DFT results

a-Al2O3 (7.2 OH/nm²), reaction O-H* + MoCl5 → O-MoCl4* + HCl at a full inhibitor layer of hexafluoroacetylacetone (enol) (bound by Hhfac + OH* → C5HO2F6* + H2O; 2.7 per nm²), less one molecule per cell,, 1.11 nm² cell, gas at 10 Pa by transition-state theory on rev-vdW-DF2//r2SCAN+rVV10 (remark: not checked against measurements; one patch of a glass that a learned potential made; the slab has a lower form; with estimated vibrations) => log10 of the net rate per site in s⁻¹, ignoring competing reactions (250 °C) -2.9, log10 of the net rate per site in s⁻¹, ignoring competing reactions (400 °C) -2.7, log10 of the net rate per site in s⁻¹, ignoring competing reactions (550 °C) -2.6
HfCl2 adsorbed on the Si-terminated HfSi(210) surface (b < c < a) by optB88-vdW//rev-vdW-DF2 (remark: the same calculation in rev-vdW-DF2 missed its lab check) => formation energy (against Hf(s), HCl(g) and H2(g)) -4.21 eV
amorphous InGaZnO4 of low density (5.53 g/cm³), O atom (bonded to 3 In; 3.11 Å from the defect) at an O vacancy (charge 0; the missing O was bonded to 2 In and 2 Ga; nearest metals Ga at 1.7 Å, In at 1.8 Å, In at 2.4 Å, Ga at 2.5 Å and In at 3.3 Å) by r2SCAN meta-GGA (remark: not checked against measurements; a learned potential made the glass; with the core hole its sign may differ) => initial-state O 1s binding-energy shift (relative to its element's mean in the defect-free film) -0.18 eV, initial-state O 1s binding-energy shift (relative to the same atom without the defect) 0.08 eV
ion-pair production in the gas phase (e + NbO2F → NbO2⁺ + F⁻ + e) by r2SCAN-D4//ωB97X-D3(BJ) (remark: not checked against measurements) => thermochemical threshold energy at 0 K 10.68 eV
aqueous reaction Si(OH)3-OH + NH3 (Si-O bond cleavage), 3 further explicit waters, etchant at 1 mol/L, associative path by LC-ωPBE-D3(BJ)/SMD//B3LYP-D4 (remark: this method missed its lab check) => Gibbs energy barrier at 25 °C (largest rise from the reactants or any minimum reached first) 108.0 kJ/mol, log10 of the Eyring rate per bond in s⁻¹ (25 °C, 1 mol/L of etchant) -6.1
Si2ON2 (Cmc21), P on O's site by r2SCAN meta-GGA => Bader charge of the P atom (defect charge +3) 0.58 e, Bader charge of the P atom (defect charge +2) -0.06 e, Bader charge of the P atom (defect charge +1) -0.82 e, Bader charge of the P atom (defect charge 0) -1.32 e, Bader charge of the P atom (defect charge -1) -1.87 e
unsupported (110) nanosheet of 7 cation layers taken from cubic rock-salt ZnO (Fm-3m), bare by HSE06 on r2SCAN+rVV10 geometries (remark: not checked against measurements; it may have no barrier to the lower form; only metastable; the k-mesh can miss a band edge) => electron affinity (from the bulk band edge, mean of both faces) 3.53 eV
pair of neutral P and Ga atoms in vacuum, lowest electronic state found, classical scattering by the repulsive part of the potential, by centre-of-mass energy by scalar-relativistic MP2 (remark: not checked against measurements) => momentum-transfer cross section (at 100 eV) 3.09 Å², momentum-transfer cross section (at 300 eV) 1.82 Å², momentum-transfer cross section (at 1000 eV) 0.951 Å², momentum-transfer cross section (at 3000 eV) 0.445 Å²
H3PO4-induced splitting of the Si–N bond in a water-solvated silicon nitride cluster (Si(NH2)F2-NH2), 3 further explicit waters, etchant at 1 mol/L, associative path by ωB97M-V/C-PCM//B3LYP-D4 (remark: this method missed its lab check) => Gibbs energy of the reactant complex relative to the separated reactants (25 °C) 20.9 kJ/mol, Gibbs energy of the first transition state relative to the separated reactants (Si-O forms and H transfer, 25 °C) 26.9 kJ/mol, Gibbs energy of the first intermediate relative to the separated reactants (adduct, 25 °C) 29.4 kJ/mol, Gibbs energy of the second intermediate relative to the separated reactants (adduct, 25 °C) -32.7 kJ/mol, Gibbs energy of the third intermediate relative to the separated reactants (adduct, 25 °C) -36.6 kJ/mol, Gibbs energy of the third transition state relative to the separated reactants (H transfer, 25 °C) -10.0 kJ/mol
Al(N(CH3)2) adsorbed on Al/Ni-terminated NiAl(110) precovered with 7.5 Cl per nm², 0.94 nm² cell by RPBE//rev-vdW-DF2 (remark: the same calculation in rev-vdW-DF2 missed its lab check on clean surfaces) => formation energy (against Al(s), CH4(g), NH3(g) and H2(g)) 1.12 eV, change in adsorption energy from the clean surface (positive if weaker) -0.29 eV
MeOH adsorbed on bare anatase TiO2(101), coverage 0.86 per nm², intact by r2SCAN+rVV10 => net Bader charge on the adsorbate 0.06 e, vacuum level shift on adsorption -0.62 eV
gaseous FeCpH⁺, quartet, rearranged, cation of: (cyclopentadienyl)hydridoiron by ωB97X-D3(BJ) => Hirshfeld charge on the Fe atom 0.57 e, Hirshfeld spin population on the Fe atom 2.92
c-boron nitride, O interstitial migration, path: the lowest for long-range travel, charge 0 by HSE06 hybrid DFT (remark: not checked against measurements) => migration barrier 2.58 eV, migration volume (positive if pressure raises the barrier) 1.2 Å³, slope of the migration barrier with tensile biaxial strain in the (001) plane (minimum over orientations) -89 meV/%, slope of the migration barrier with tensile biaxial strain in the (001) plane (maximum over orientations) 32 meV/%, slope of the migration barrier with tensile strain under uniaxial stress along [110] (minimum over orientations) -166 meV/%, slope of the migration barrier with tensile strain under uniaxial stress along [110] (maximum over orientations) 198 meV/%
MgO (Fm-3m), interstitial Ni by DD-RSH-CAM (remark: a lower state may be missing; a further charge may be stable; this method missed its lab check) => lowest stable charge 0.00 e
gaseous Cr(OAc)3 by PBE0-D3(BJ) => dipole moment 0.16 D, HOMO energy -7.96 eV, calculated HOMO-LUMO gap 6.73 eV, zero-point energy 410.5 kJ/mol, standard entropy at 298 K 530 J/(mol K), harmonic wavenumber of the strongest infrared band 1539 cm-1
gold, Re at a substitutional site by DFT (PBEsol) (remark: this method missed its lab check) => relaxation volume -2.1 Å³, slope of the formation energy with tensile biaxial strain in the (111) plane 14 meV/%, slope of the formation energy with tensile strain under uniaxial stress along [100] 2 meV/%